Computed values

[r2SCAN] Ni-for-Rh substitution at the Σ5 (310)[001] symmetric tilt grain boundary in RhAl of CsCl type, segregation site: most compressed Rh, boundary area per solute atom = 0.84 nm² (remark: not checked against measurements): solute segregation energy, referenced to a substitutional site in bulk RhAl (negative values favour segregation) = -0.13 eV